formula  symmetry  theory  remark  top optical phonon [cm⁻¹]
ScBi3O6  P-3m1  MACE-MPA-0 (machine-learned potential)  without LO-TO splitting  561
Li2 Nb1 O6 Ta1  R-3  MACE-MPA-0 (machine-learned potential)  without LO-TO splitting  883